Calculated properties

* dissociation of adsorbed CH2CHCH2 into adsorbed CH2CHCH and H on the Al/Rh-terminated RhAl(110) surface: rev-vdW-DF2 (remark: this method missed its lab check) transition-state energy relative to the adsorbed reactant 1.05 eV
* electron-attachment-induced OH loss from gas-phase Nb(OH)4 giving Nb(OH)3⁻: ωB97M-V//ωB97X-D3(BJ) (remark: not checked against measurements) thermodynamic energy threshold E_thr at 0 K 4.11 eV
* Al-decorated O vacancy (2 adjacent Hf replaced with 2 Al) in the vicinity of the a-HfO2-on-a-InGa3Zn2O8 interface, in the amorphous HfO2, 0.2 Å away from interface 1: HSE06 (remark: one site in one model) total spin magnetization in charge state 0 0.00 μ_B
* amorphous Si3N4 with 4.3 NH2 and 4.3 NH per nm², reaction [C2H3O2]* + TiCl4 → Cl* + [C2H3O2]TiCl3 at a full inhibitor layer of acetic acid (bound by AcOH + NH2* → C2H3O2* + NH3; 4.3 per nm²), less one molecule per cell,, 1.16 nm² cell, gas at 10 Pa: transition-state theory on HSE06-D3(BJ)//r2SCAN+rVV10 (remark: not checked against measurements; its edge-sharing tetrahedra may be unusually reactive; one patch of a glass that a learned potential made; the slab has a lower form; with estimated vibrations) decadic logarithm of the rate coefficient in s⁻¹ for reaction out of the adsorbed state at 250 °C -8.1
* MoO2Cl2 on the (110) surface of molybdenum precovered with 5.3 hydrogen atoms per nm², simulation cell of 1.12 nm² in the surface plane: r2SCAN+rVV10//rev-vdW-DF2 (remark: the same calculation in rev-vdW-DF2 missed its lab check on clean surfaces; it may split as it lands) energy of adsorption (negative = exothermic) -5.44 eV, ΔE_ads relative to the clean surface (positive = weaker adsorption) 0.13 eV
* germanium-doped InP (F-43m) with a dopant concentration of 3.1×10²⁰ atoms/cm³ (1.56% of the indium replaced), neutral impurity centers of point symmetry -43m, periodically repeated, lattice vectors from the r2SCAN+rVV10 pristine crystal: r2SCAN (remark: not checked against measurements) average Ge nearest-neighbor distance 2.430 Å, displacement of the Ge atom from its ideal lattice site 0.00 Å, mean nearest-neighbour distance at the substitution site in the pristine host 2.549 Å
* an O vacancy near the interface of monoclinic HfO2(001) on amorphous SiO2, 2.5 Å into the monoclinic HfO2 from interface 1, total charge 0, reaction: among the atoms of the O vacancy + H2, a step that breaks Hf-H and forms Hf-H and Hf-H: RPBE (remark: one path at one site in one model; the path dips below its end; the products have a lower arrangement; not checked against measurements) energy of the reaction-path end point relative to the neutral site and H2 at infinite separation -0.27 eV
* one Ar atom on free-standing graphene with a divacancy whose 4 rim atoms are replaced by N: r2SCAN+rVV10 (remark: r2SCAN+rVV10 missed its lab check on the few such cases measured) E_TS − E_sheet − E_gas for permeation 6.51 eV, physisorption energy E_phys (negative if exothermic) -0.131 eV, permeation barrier from the physisorbed state 6.64 eV
* bare, distorted (100) surface of cubic TaN, surface Ta atom (bonded to 5 N and H, and to C of the adsorbate; 0.7 Å below the adsorbate-free surface's top heavy atom) beside intact adsorbed SiMe2(NMe2)2, adsorption density 0.65 nm⁻²: r2SCAN ΔSCF on r2SCAN+rVV10 geometries (remark: its lab check passed, but had no case like this; the thin slab distorts; the surface is metastable, as it has a lower form; partly dissociated, with a bond stretched by over 18%; the slab is probably too thin, so it may be 0.4 eV off) Ta 4f7/2 binding energy shift relative to the substrate peak -0.19 eV, initial-state Ta 4f7/2 chemical shift referenced to the substrate signal -0.31 eV, relaxation contribution to the Ta 4f7/2 chemical shift with respect to the substrate peak 0.12 eV
* gaseous LaCl2, name: lanthanum dichloride: ωB97X-D3(BJ) ZPVE 0.047 eV
* amorphous SiO2 with 4.1 OH per nm², reaction [C2H3O2]* + Ru(dmbd)(CO)3 → [C2H3O2]Ru(dmbd)(CO)2* + CO (Ru(dmbd)(CO)3 = tricarbonyl(2,3-dimethylbutadiene)ruthenium) at a full inhibitor layer of acetic acid (bound by AcOH + OH* → C2H3O2* + H2O; 3.4 per nm²), less one molecule per cell,, 1.45 nm² cell: rev-vdW-DF2//r2SCAN+rVV10 (remark: not checked against measurements; one patch of a glass that a learned potential made; the slab has a lower form) reaction energy with the products still adsorbed, referenced to the separated reactants 0.71 eV, energy of the separated products relative to the separated reactants 0.88 eV
* low-density amorphous InGaZnO4 (4.75 g/cm³), O atom (bonded to 1 In, 1 Ga and 1 Zn; 2.97 Å from the defect) at an O vacancy (charge 0; the missing O was bonded to 1 In and 2 Ga; nearest metals In at 1.6 Å, Ga at 1.6 Å, Ga at 2.5 Å, Ga at 3.3 Å and Ga at 3.6 Å): LAK on r2SCAN geometries (remark: such values missed their lab check; a learned potential made the glass; includes a lasting rearrangement of the glass) NQCC C_Q for ¹⁷O 4.38 MHz
* an O vacancy in amorphous Ga2O3: DD-PBE0 + transition-state theory with r2SCAN prefactors (remark: a learned potential made the glass; not checked against measurements) sample-to-sample standard deviation of the diffusion activation energy, charge +2, 100–400 °C 0.24 eV
* atomic H coadsorbed with acetylacetonate on Rh(111) (acac preadsorbed at 1.3 per nm²), 1.57 nm² cell, acac: acetylacetonate: optB88-vdW//rev-vdW-DF2 (remark: the same calculation in rev-vdW-DF2 missed its lab check on clean surfaces) formation energy w.r.t. H2 gas -0.45 eV
* gas-phase ion-pair formation e⁻ + Si(O)HMe → Si(O)H⁺ (rearranged) + CH3⁻ + e⁻: PBE0-D3(BJ)//ωB97X-D3(BJ) (remark: not checked against measurements) thermodynamic energy threshold E_thr at 0 K 9.96 eV
* N at the Σ5 (001) twist grain boundary in fcc Ir, 1 solute atom per 0.74 nm²: r2SCAN (remark: not checked against measurements) E_seg^FS (interstitial site in bulk Ir → most stable site on either fracture surface, negative = bound) -3.03 eV
* dissociative electron attachment to gas-phase MoO2ClBr yielding MoO2Br⁻ + Cl: ωB97M-V//ωB97X-D3(BJ) (remark: not checked against measurements; a ground state's spin is unsure) thermodynamic energy threshold E_thr at 0 K 1.44 eV
* reaction of Ni(tmeda)Cl2* with Al(CH3)2* to form Ni(tmeda)Cl* and Al(CH3)2Cl* on Al/Ni-terminated NiAl(110), tmeda: tetramethylethylenediamine: optB88-vdW//rev-vdW-DF2 (remark: this method puts whole depositions too far uphill) ΔE_r (each adsorbed species calculated separately) -1.15 eV
* 4H-SiC(0001), with one H on each top Si atom, after replacing 3.1 H per nm² by F, removal of one surface atom as SiF(g), lateral cell area of 0.98 nm²: rev-vdW-DF2//r2SCAN+rVV10 (remark: not checked against measurements; an upper bound; on the hexagonally stacked one of this polytype's two terraces) removal energy at the easiest site found, with any ligands taken from the surface 9.34 eV
* *CH2CH → *CH2C + *H over Cu(111): r2SCAN+rVV10//rev-vdW-DF2 (remark: not checked against measurements) ΔE_r (each adsorbed species calculated separately) 0.28 eV
* a free-standing (001) film of 2 cation layers cut from polar orthorhombic (Pca21) Hf0.5Zr0.5O2, polar axis c, Hf and Zr in alternate planes, with 2 H2O taken up on each face per 26 Å² cell: r2SCAN+rVV10 (remark: the same calculation in HSE06 missed its lab check; it may have no barrier to the lower form; sensitive to the arrangement of H; only metastable; the k-mesh can miss a band edge) depth of the bulk valence band maximum below the vacuum level of the positive polar face 5.60 eV, ionization energy (IE) from the bulk VBM at the face with negative polarization charge 5.92 eV
* yttrium-doped wurtzite Al0.83Sc0.17N (12.5% of cation sites), fully relaxed, single Al34Sc8Y6N48 SQS: LDA piezoelectrically stiffened longitudinal sound velocity along the c axis 8.45 km s⁻¹
* oxygen interstitial (O_i) in a-In-Ga-Zn-O with In:Ga:Zn = 2:1:2, at a site where it rests at charge 0 as a peroxide ion, with O bonded to Ga at 1.93 Å, In at 2.32 Å, In at 2.50 Å, and O bonded to Ga at 1.99 Å, Zn at 2.05 Å: DD-PBE0 (remark: a learned potential made the glass; not checked against measurements, and a related check on crystals missed; one site in one model; includes a lasting rearrangement of the glass) (-2/0) CTL below the CBM 1.04 eV, (-2/0) CTL above the VBM 2.05 eV
* amorphous In-Zn-O with In:Zn = 2:1, O atom (bonded to 4 In; 2.73 Å from the defect) at interstitial H (charge +1; as a hydroxyl; nearest metals Zn at 2.3 Å, In at 2.6 Å, In at 2.6 Å, Zn at 2.6 Å and In at 2.9 Å): HSE06 on r2SCAN geometries (remark: such values missed their lab check; a learned potential made the glass) NQCC C_Q for ¹⁷O 1.94 MHz